Computed values

## 1T-HfS2 in P-3m1
optB86b-vdW results
remark: doubtful: it includes the strain energy of another functional's geometry
formation enthalpy: -1.75 eV/atom

## orthorhombic MgSiN2 in Pna21
DFT-PBE results
formation enthalpy: -1.12 eV/atom